First-principles data

Q: What does MACE-MPA-0+D3(BJ) (machine-learned potential) give for IrK$_4$O$_4$ (space group I4/m, #87) (remark: without LO-TO splitting)?
A: The highest optical phonon frequency at Γ is 645 cm^-1.

Q: What does PET-OMat-S (machine-learned potential) give for GaInNSb (space group P3m1, #156) (remark: without LO-TO splitting)?
A: The highest optical phonon frequency at Γ is 496 cm^-1.

Task: estimate the MACE-MPA-0 (machine-learned potential) result for ordered W$_{0.6}$Mo$_{0.4}$Si$_2$ (space group Fmmm, #69) (remark: without LO-TO splitting).
Answer: highest optical phonon frequency at Γ 397 cm^-1

Q: What does PET-OMAD-S+D3(BJ) (machine-learned potential) give for SnPtS4 (space group P2/m) (remark: without LO-TO splitting)?
A: The highest optical phonon frequency at Γ is 333 cm^-1.